Migration of the Cl interstitial in Ti2AlN (space group P63/mmc) (highest saddle for in-plane diffusion in (001), Cl coordinated by 3 Al, 3 Ti and 1 N) was studied in r2SCAN, where its shortest chlorine-aluminum distance equals 2.28 angstrom, its shortest chlorine-titanium distance equals 2.34 angstrom, its shortest chlorine-nitrogen distance equals 2.80 angstrom, its distance from Cl to the nearest ideal Al lattice site equals 1.79 angstrom and its chlorine hopping distance equals 2.98 angstrom.